First-principles data

With rev-vdW-DF2//r²SCAN+rVV10, we obtain for the etch step (*Ge)SiH2F → *GeF + SiH2(g) (SiH2 leaving) on H-terminated Ge(111) (one H per surface Ge atom) (lateral cell size: 1.25 nm²) (remark: r2SCAN+rVV10 missed its lab check on barriers; a lower path may exist; other bonds change too; the products lie above the transition state; the saddle covers only part of the step) a forward barrier height ΔE‡ of 2.50 eV and an overall activation energy (maximum energy rise from any state to any later state, desorption included) of 3.54 eV.